[DFT-r2SCAN] gallium antimonide [F-43m], tensile loading in the [211] direction, uniaxial stress state: interatomic distance of the most elongated Ga-Sb neighbor pair at 12.5% strain in tension = 2.860 Å, interatomic distance of the most elongated Ga-Sb neighbor pair at 15% strain in tension = 2.916 Å, interatomic distance of the most elongated Ga-Sb neighbor pair at 17.5% strain in tension = 2.982 Å, interatomic distance of the most elongated Ga-Sb neighbor pair at 19.1% strain in tension = 3.037 Å, interatomic distance of the most elongated Ga-Sb neighbor pair at 20% strain in tension = 3.073 Å, interatomic distance of the most elongated Ga-Sb neighbor pair at 21.2% strain in tension = 3.113 Å